DFT results

At the r2SCAN disordered spins level, V8Ni2O15 in C2/c (transition: Curie) shows a mean-field Curie temperature from disordered spins of 542 K.